DFT results

Formula & Symmetry & Case & Theory & Ag Bader charge [e] & Magnetic moment on the Ag atom [μ_B] & Relaxation volume [Å^3] & d_min(Ag-Ir) [angstrom] & d_min(Ag-Al) [angstrom] \\
\hline
IrAl & No. 221 & aluminum-site silver (AgAl) & r2SCAN meta-GGA & 0.04 & 0 & 4.5 & 2.69 & 2.96 \\